First-principles data

Crystal, Space group, Case, Functional, Remark, Result
Ga2AlP3, I-4m2, -, HSE06, -, "κL along the highest-κL direction (BTE, HSE06, 300 K) 55.72 W/(m K)"
CuZn3InS5, P1, -, HSE06, -, "κL along the highest-κL direction (BTE, HSE06, 300 K) 12.60 W/(m K)"
Sr2GeSe2S2, Ama2, temperature: 300, HSE06, -, "κL along the highest-κL direction (BTE, HSE06, 300 K) 0.79 W/(m K); isotropic average of κl at room temperature in the absence of isotopic disorder (HSE06 Boltzmann transport calculation) 0.79 W/(m K); relative contribution of four-phonon processes to the scattering of heat-carrying modes at room temperature, from the Boltzmann transport equation with HSE06 13.4 %; cutoff MFP giving half of the total lattice thermal conductivity at room temperature by the BTE with the HSE06 hybrid functional 14.6 nm; lattice thermal conductivity along the a axis at room temperature from the Boltzmann transport equation with HSE06 0.76 W/(m K); κL along b at room temperature (BTE, HSE06) 0.78 W/(m K)"
HgCd4Te5, I-4, temperature: 300, HSE06, -, "κL along the highest-κL direction (BTE, HSE06, 300 K) 2.47 W/(m K); isotropic average of κl at room temperature in the absence of isotopic disorder (HSE06 Boltzmann transport calculation) 2.46 W/(m K); relative contribution of four-phonon processes to the scattering of heat-carrying modes at room temperature, from the Boltzmann transport equation with HSE06 22.3 %; cutoff MFP giving half of the total lattice thermal conductivity at room temperature by the BTE with the HSE06 hybrid functional 156.5 nm; lattice thermal conductivity along the a axis at room temperature from the Boltzmann transport equation with HSE06 2.47 W/(m K); κL along b at room temperature (BTE, HSE06) 2.47 W/(m K)"
Cu2CdIn2Se5, Cm, -, HSE06, -, "κL along the highest-κL direction (BTE, HSE06, 300 K) 5.05 W/(m K)"
CaCd7O8, P-6m2, -, HSE06, -, "κL along the highest-κL direction (BTE, HSE06, 300 K) 17.26 W/(m K)"
AlVO3, R-3, temperature: 300, HSE06, without scattering by spins, "κL along the highest-κL direction (BTE, HSE06, 300 K) 22.93 W/(m K); isotropic average of κl at room temperature in the absence of isotopic disorder (HSE06 Boltzmann transport calculation) 21.61 W/(m K); lattice thermal conductivity along the a axis at room temperature from the Boltzmann transport equation with HSE06 20.76 W/(m K); κL along b at room temperature (BTE, HSE06) 20.88 W/(m K); κL along c at room temperature (HSE06, phonon BTE) 22.48 W/(m K)"
CuHgMn2O6, P-1, "temperature: 300, grain: 20", HSE06, without scattering by spins, "κL along the highest-κL direction (BTE, HSE06, 300 K) 4.21 W/(m K); isotropic average of κl at room temperature in the absence of isotopic disorder (HSE06 Boltzmann transport calculation) 3.42 W/(m K); lattice thermal conductivity along the a axis at room temperature from the Boltzmann transport equation with HSE06 3.99 W/(m K); κL along b at room temperature (BTE, HSE06) 4.14 W/(m K); κL along c at room temperature (HSE06, phonon BTE) 2.18 W/(m K)"
MgCdTeSe, R3m, temperature: 300, HSE06, -, "κL along the highest-κL direction (BTE, HSE06, 300 K) 8.44 W/(m K); isotropic average of κl at room temperature in the absence of isotopic disorder (HSE06 Boltzmann transport calculation) 8.13 W/(m K); relative contribution of four-phonon processes to the scattering of heat-carrying modes at room temperature, from the Boltzmann transport equation with HSE06 20.4 %; cutoff MFP giving half of the total lattice thermal conductivity at room temperature by the BTE with the HSE06 hybrid functional 83.2 nm; lattice thermal conductivity along the a axis at room temperature from the Boltzmann transport equation with HSE06 8.44 W/(m K); κL along b at room temperature (BTE, HSE06) 8.44 W/(m K)"
MgBeSe2, I-42d, -, HSE06, -, "κL along the highest-κL direction (BTE, HSE06, 300 K) 20.08 W/(m K)"
8H-ZnS, P6_3mc, -, HSE06, -, "κL along the highest-κL direction (BTE, HSE06, 300 K) 31.70 W/(m K); κL enhancement of the isotopically pure crystal over natural abundance at room temperature in HSE06 8.7 %"
HgZnSn2As4, I-4, temperature: 300, HSE06, without scattering by electrons, "κL along the highest-κL direction (BTE, HSE06, 300 K) 4.83 W/(m K); isotropic average of κl at room temperature in the absence of isotopic disorder (HSE06 Boltzmann transport calculation) 4.83 W/(m K); lattice thermal conductivity along the a axis at room temperature from the Boltzmann transport equation with HSE06 4.83 W/(m K); κL along b at room temperature (BTE, HSE06) 4.83 W/(m K); κL along c at room temperature (HSE06, phonon BTE) 4.67 W/(m K)"
CdGa10O16, R3m, -, HSE06, -, "κL along the highest-κL direction (BTE, HSE06, 300 K) 8.17 W/(m K); κL enhancement of the isotopically pure crystal over natural abundance at room temperature in HSE06 0.71 %"
TmCuTe2, R-3m, -, HSE06, -, "κL along the highest-κL direction (BTE, HSE06, 300 K) 2.74 W/(m K)"
CdZnSeS, I2_12_12_1, -, HSE06, -, "κL along the highest-κL direction (BTE, HSE06, 300 K) 8.44 W/(m K); κL enhancement of the isotopically pure crystal over natural abundance at room temperature in HSE06 2.1 %"
Mn2FeCr3O8, R-3m, temperature: 300, HSE06, without scattering by spins, "κL along the highest-κL direction (BTE, HSE06, 300 K) 26.46 W/(m K); isotropic average of κl at room temperature in the absence of isotopic disorder (HSE06 Boltzmann transport calculation) 26.45 W/(m K); lattice thermal conductivity along the a axis at room temperature from the Boltzmann transport equation with HSE06 26.46 W/(m K); κL along b at room temperature (BTE, HSE06) 26.46 W/(m K); κL along c at room temperature (HSE06, phonon BTE) 26.13 W/(m K)"